DFT results

When an In atom (with a share of the trapped electrons; neighbours O at 2.05, 2.14, 2.26 and 2.26 Å; nearest metal In at 3.01 Å; 1.89 Å from the defect) at an O vacancy (charge 0; the missing O was bonded to 3 In; nearest metals In at 1.7 Å, In at 1.9 Å, In at 2.0 Å, In at 3.6 Å and Zn at 3.7 Å) in In-Ga-Zn oxide (amorphous, 3:1:1 metal atomic ratio) is calculated with r2SCAN ΔSCF (remark: not checked against measurements; a learned potential made the glass), the XPS chemical shift ΔEb of the In 3d level relative to its mean in the defect-free film is -0.04 eV.
We ran LAK ΔSCF on r2SCAN geometries on an In atom (neighbours O at 2.04, 2.10, 2.12, 2.13 and 2.15 Å; nearest metal In at 3.19 Å; 2.6 Å from the defect) at interstitial H (charge +1; as a hydroxyl; nearest metals In at 2.6 Å, In at 2.8 Å, In at 2.9 Å, In at 2.9 Å and In at 3.1 Å) in amorphous In-Zn oxide (In:Zn = 5:1) (remark: not checked against measurements; a learned potential made the glass; without the cell's charged background, about 0.2 eV higher per unit of positive charge) and found that its XPS chemical shift ΔEb of the In 3d level relative to its mean in the defect-free film is -0.01 eV.